r2SCAN+rVV10 predicts that tetragonal Ag1 Ba1 Bi2 (P4/nmm) has a DOS at the Fermi level of 0.60 per eV per atom.